vdW-DF-C09 run on triclinic Y3NiAl3 [P-1, No. 2], V_Al⁰ center (next to 2 Al and 3 Ni), 28-site supercell, all Δμ = 0 relative to the elemental phases (remark: doubtful: it includes the strain energy of another functional's geometry) finished: formation energy = 2.34 eV
rev-vdW-DF2 run on monoclinic HfPtSi [P2_1/m, No. 11], Pt_i⁰ center, 36-site supercell, all Δμ = 0 relative to the elemental phases (remark: doubtful: it includes the strain energy of another functional's geometry) finished: formation energy = 3.82 eV
DFT-PBEsol run on VMoPt14 [P4/mmm], neutral Pt vacancy (site 1 of 5), 32-atom cell, from the pure elements finished: formation energy = 1.04 eV
DFT-HSE06 run on monoclinic SnGe3 [C2/m, No. 12], V_Sn⁰ center (next to 4 Ge), Sn-rich limit, 32-atom supercell (remark: doubtful: it includes the strain energy of another functional's geometry) finished: formation energy = 2.99 eV
DFT-HSE06 run on RbInBiH [R3m], neutral Bi vacancy, 32-atom cell, from the pure elements (remark: doubtful: it includes the strain energy of another functional's geometry) finished: formation energy = 2.04 eV
DFT-HSE06 run on Sc2ZrAlC [P4/mmm], neutral Zr vacancy, 30-atom cell, from the pure elements (remark: doubtful: it includes the strain energy of another functional's geometry) finished: formation energy = 3.41 eV
DFT-r2SCAN run on rhombohedral NbMoSe4 [R3m, No. 160], Nb_Mo⁰ center, 24-site supercell, all Δμ = 0 relative to the elemental phases (remark: doubtful: it includes the strain energy of another functional's geometry) finished: formation energy = -0.71 eV
BEEF-vdW run on cubic U4Re7Si6 [Im-3m, No. 229], V_Si⁰ center, 34-site supercell, all Δμ = 0 relative to the elemental phases (remark: doubtful: it includes the strain energy of another functional's geometry) finished: formation energy = 3.78 eV